{"compound": "wurtzite AlN", "system": "Be_Al-C_N pair, charge +1, spin 1/2, about Cs symmetry, nucleus: N with 4 Al at 1.85 to 1.91 Å, 3.16 Å from the atom with the most spin, mean of 2 alike", "method": "r2SCAN on HSE06 geometries", "remark": "this charge is never the stable one; in a test radical the isotropic part was over 25% off the all-electron value", "a_iso(¹⁴N) [MHz]": 7.03, "¹⁴N dipolar HFCC A_dip (A∥ = A_iso + 2A_dip) [MHz]": 2.21}
{"compound": "α-GaN", "system": "Li_Ga-P_N pair, charge +1, spin 1/2, about C1 symmetry, nucleus: N with 1 Li at 1.88 Å and 3 Ga at 1.89 to 1.91 Å, 2.94 Å from the atom with the most spin, mean of 2 alike", "method": "r2SCAN on HSE06 geometries", "remark": "this charge is never the stable one; in a test radical the isotropic part was over 25% off the all-electron value", "a_iso(¹⁴N) [MHz]": 14.6, "¹⁴N dipolar HFCC A_dip (A∥ = A_iso + 2A_dip) [MHz]": 4.59}